DFT results

## amorphous indium gallium zinc oxide with an atomic ratio of In:Ga:Zn = 5:1:3, In atom (bonded to 5 O and 1 H; to 5 O without the defect; 2.08 Å from the defect) at an O vacancy holding two H (charge 0; as two H on metals; the missing O was bonded to 3 In and 1 Zn; nearest metals In at 1.9 Å, In at 2.5 Å, In at 2.5 Å, Zn at 2.6 Å and In at 3.6 Å)
r²SCAN results
remark: such values missed their lab check, which had only other elements; a learned potential made the glass
¹¹⁵In C_Q: -272 MHz
asymmetry ηQ of the quadrupole coupling tensor: 0.72

## InGaZnO4 with an amorphous structure, In atom (bonded to 5 O; to 6 O without the defect; 3.30 Å from the defect) at interstitial H (charge -1; as H on metal; nearest metals In at 1.8 Å, In at 2.0 Å, Ga at 2.7 Å, Zn at 2.7 Å and Zn at 3.0 Å)
r²SCAN results
remark: such values missed their lab check, which had only other elements; a learned potential made the glass; usually not the lowest form at this charge; includes a lasting rearrangement of the glass
¹¹⁵In C_Q: -219 MHz
asymmetry ηQ of the quadrupole coupling tensor: 0.69

## amorphous indium gallium zinc oxide with an atomic ratio of In:Ga:Zn = 1:3:2, In atom (bonded to 5 O at 2.04 to 2.54 Å), pristine, quenched model 4
r2SCAN with semicore states results
remark: such values missed their lab check, which had only other elements; a learned potential made the glass
¹¹⁵In C_Q: -237 MHz

## In2O3 with an amorphous structure, In atom (bonded to 5 O; 3.18 Å from the defect) at interstitial H (charge +1; as a hydroxyl; nearest metals In at 2.6 Å, In at 2.8 Å, In at 2.9 Å, In at 3.2 Å and In at 3.3 Å)
LAK on r2SCAN geometries results
remark: such values missed their lab check, which had only other elements; a learned potential made the glass; the sign means little, as η is near 1
¹¹⁵In C_Q: -168 MHz